Calculated properties

formula & space group & system & functional & calculated band gap [eV] \\
\hline
Cd2SSe & No. 115 & +3% biaxial strain parallel to (110), zero out-of-plane strain & HSE06@PBE & 1.30 \\
L12 Fe3Ga & Pm-3m & +0.75% biaxial strain in the (001) plane & DFT (PBE) & 0.00 \\
CsRbZrCl6 & F-43m & +1.6% uniaxial strain along [110], other dimensions held & HSE06@PBE & 5.36 \\
Ga3P2N & No. 9 & under uniaxial strain of +3% in the [100] direction & DFT (PBEsol) & 0.87 \\